Calculations on thermal atomic layer deposition of Mo on Mo(321) using Mo((CH₃)₃CN)2(N(CH₃)₂)2 followed by B₂H₆ (doses: 10 Pa for 2 s then 100 Pa for 10 s, with 5 s purges) with a mean-field microkinetic model on optB88-vdW//rev-vdW-DF2 (worse than guessing on published processes) (remark: this model missed its lab check; every site acts as a step edge in the model; the model has no sink for the precursor's carbon, so any that stays limits growth; saturation is unsure, as dense layers rebuild the surface; no growth of Mo, with solid BN favoured; that may be false, as this functional puts deposition too far uphill) yield a net growth per cycle (GPC) of Mo at 100 °C of 0.00 atoms/nm².